First-principles data

DD-r2SCANH gives TlAuI2 (space group C2/m) (+1% uniaxial strain along [001], other dimensions held) a calculated direct gap Eg,dir of 3.588 eV.
HSE06 predicts that GaAs has a calculated direct gap Eg,dir of 1.388 eV. Experiment gives it a band gap of 1.43 eV (zincblende).
evGW0@r2SCAN predicts that ScZnRhO₄ (space group Imma) (+0.75% biaxial strain in the (100) plane) has a calculated direct gap Eg,dir of 2.430 eV.
r2SCAN+D4 gives MgCdSeS (space group Pmm2) a calculated direct gap Eg,dir of 1.601 eV.
mBJ gives Sc₂Hf₂O₇ (space group C2/m) a calculated direct gap Eg,dir of 5.783 eV.
AM05 gives ScGaAl2N4 (space group R3m) (+1.5% biaxial strain in the (0001) plane) a calculated direct gap Eg,dir of 2.667 eV.
CAM-B3LYP predicts that RbNaSe (space group P4/nmm) has a calculated direct gap Eg,dir of 5.587 eV.
LDA gives NaYSeTe (space group I2₁2₁2₁) (+1.6% biaxial strain in the (001) plane) a calculated direct gap Eg,dir of 2.132 eV.